Calculated properties

| crystal | symmetry | case | theory | remark | result |
|---|---|---|---|---|---|
| carbon in place of oxygen plus added hydrogen close to where amorphous Al2O3 meets the (001) surface of bixbyite-phase In2O3 | - | 6.2 Å into the bixbyite In2O3 from interface 1 | HISS | one site in one model; shallow levels aren't counted; the passivant doesn't stay bonded at the defect; includes a wider rearrangement of the stack; its depth differs with its charge | thermodynamically stable charge state q at E_F = E_v of bixbyite In2O3 7 e; most stable charge state for E_F at the bixbyite In2O3 CBM -1 e |
| hydroxylated m-ZrO2(-111) slab with 4.5 bridge-bonded OH per nm² of surface | - | N atom (bonded to 3 F, and to Zr of the surface) of intact adsorbed NF3, coverage 0.75 per nm² | r²SCAN ΔSCF on r²SCAN+rVV10 geometries | not checked against measurements; at best metastable, as a reacted form is lower; less sure, as electrons probably drifted into a level that the hole pulls down; functionals disagree widely | N 1s chemical shift referenced to the nitrogen atom bonded to 3 F in the free NF3 molecule -2.03 eV; final-state contribution to the N 1s core-level shift relative to N bonded to 3 F in gas-phase NF3 -2.66 eV |
| perovskite BaTiO3 with 1 Zn for Ti and 2 La for Ba in 8 formula units | - | lowest arrangement found, stress-free, space group Cm, pseudocubic axes a ≤ b ≤ c | r²SCAN+rVV10 | not checked against measurements; includes local shifts around the defects | polar displacement parallel to a averaged over titanium sites 0.029 angstrom; average polar shift of Ti in the b direction 0.096 angstrom; mean Ti polar displacement along the c axis 0.096 angstrom |
| gaseous Ta(NH2) | - | name: amidotantalum | binary-encounter-Bethe (BEB) theory on G0W0 levels//ωB97X-D3(BJ) | not checked against measurements | total electron impact ionisation cross-section at 50 eV 10.5 Å²; total electron impact ionisation cross-section at 70 eV 10.4 Å²; total electron impact ionisation cross-section at 100 eV 9.61 Å²; total electron impact ionisation cross-section at 200 eV 7.23 Å²; total electron impact ionisation cross-section at 500 eV 4.11 Å²; total electron impact ionisation cross-section at 1000 eV 2.46 Å² |
| B-Nb2O5 | C2/c | interstitial W | HSE06 | a lower state may be missing; an unsure finite-size correction; a charge may not be stable; the guest may have taken a host atom's site; this method missed its lab check on levels | zero-phonon transition energy for hole capture by the q = +5 defect 2.71 eV; Franck-Condon shift d_FC for capture of a hole by a center of charge +5 1.30 eV; mean phonon energy of the q → q + 1 hole-capture transition with q = +5 80 meV; S (Huang–Rhys, lower bound) for h⁺ capture at q = +5 16.3; ΔE_b (classical, nonradiative hole capture, q = +5) 0.39 eV; emission maximum assuming radiative hole capture by a center of charge +5 1.41 eV |
| bare Rh(111) surface | - | surface Rh atom (bonded to H and 9 Rh; level with the adsorbate-free surface's top heavy atom; one of 3 alike) beside reacted HI (split into I (on Rh) and H (on Rh)), coverage 1.01 per nm² | RPBE ΔSCF on r²SCAN+rVV10 geometries | its lab check passed, but had no case like this; other products may be lower | E_B(Rh 3d5/2) (E_F = 0, calibrated to one experimental line) 306.80 eV; ΔBE(Rh 3d5/2) vs. the substrate peak -0.42 eV |
| aluminum nitride | P63mc, no. 186 | cleavage along a (10-10) plane doped with Sn at Al sites, wurtzite structure, 1.62 Sn per nm² or 1 per 4 primitive cells of the plane, neutral cell, cut between atomic planes 1.79 Å apart, with Al and N outermost on both sides | r²SCAN | - | rigid-body separation energy E_sep at a crack opening of 0.25 Å 0.515 J/m^2; rigid-body separation energy E_sep at a crack opening of 0.45 Å 1.262 J/m^2; rigid-body separation energy E_sep at a crack opening of 0.65 Å 2.029 J/m^2; rigid-body separation energy E_sep at a crack opening of 0.9 Å 2.878 J/m^2; rigid-body separation energy E_sep at a crack opening of 1.4 Å 4.052 J/m^2; rigid-body separation energy E_sep at a crack opening of 2.2 Å 4.856 J/m^2 |
| intergranular diffusion of zinc along the Σ5(210)[001] symmetrical tilt boundary of bcc molybdenum | - | - | RPBE | the same calculation in r2SCAN missed its lab check; may depend on the cell's width | total activation energy for diffusion along [001] 2.44 eV; total activation energy for diffusion along [1-20] 2.98 eV; activation energy difference relative to bulk diffusion, along the easiest direction -1.47 eV; minimum Q_gb plus segregation energy, relative to lattice diffusion -2.00 eV |
| Ta(110) with 3.3 Cl per nm² on its terrace | - | etch step *TaOCl + *Cl → TaOCl2(g) (the Ta is an adatom, and takes Cl from the terrace), 1.23 nm² cell | r²SCAN+rVV10 | - | Bader charge of the reacting Cl atom at the transition state -0.71 e |
| amorphous SiO2 with a surface OH concentration of 4.1 × 10¹⁴ cm⁻² | - | etch step (*O)2SiF2 + ClF3(g) → (*O)SiF3 + *OClF2 (ClF3 breaking the Si-O back bond; once the site has reacted with 1 HF), at the Si that starts bonded to F at 1.57, F at 1.58, O at 1.60 and O at 1.61 Å, whose 1.61 Å bond breaks, 1.45 nm² cell | r²SCAN+rVV10 | not checked against measurements; one patch of a glass that a learned potential made; one site of one small amorphous model; the surface is metastable, as it has a lower form | energy change on adsorption of the intact reactant (negative if bound) -0.74 eV; E(product) − E(separated reactants) -0.71 eV; ΔE_rxn (separated reactants → product, best site found) -1.18 eV |
| abstraction reaction RuF5 + CH3 → RuF4 + CH3F in the gas phase | - | - | transition-state theory with Eckart tunneling on PW6B95-D3(BJ)//ωB97X-D3(BJ) | not checked against measurements; overstated, as the saddle lies below the reactants | log10(k_∞/cm³ molecule⁻¹ s⁻¹) at 100 °C -9.5; log10(k_∞/cm³ molecule⁻¹ s⁻¹) at 200 °C -10.1; log10(k_∞/cm³ molecule⁻¹ s⁻¹) at 300 °C -10.6; log10(k_∞/cm³ molecule⁻¹ s⁻¹) at 400 °C -10.9 |
| wurtzite ZnO:Be with 4 Be on the Zn sublattice, 16 formula units per cell | - | one quasi-random cell, stress-free, space group P1 | r²SCAN+rVV10 | not checked against measurements; the wurtzite cell's phonons weren't tested | shortest lattice parameter 3.078 angstrom; median cell edge length 3.099 angstrom; longest unit-cell edge 5.001 angstrom; volume per formula unit 20.61 Å³; maximum displacement from an ideal lattice site 1.32 angstrom |